We ran DD-PBE0 on HSE06 geometries on Ge on Al's site next to a vacancy of Al in wurtzite AlN in P63mc (charge -1, spin 1/2, about Cs symmetry, nucleus: Al with 4 N at 1.89 to 1.91 Å, 2.79 Å from the atom with the most spin) (remark: the isotropic part lacks core polarization) and found that its ²⁷Al isotropic hyperfine coupling constant is 2.85 MHz and its b(²⁷Al) = (A∥ − A_iso)/2 is 0.37 MHz.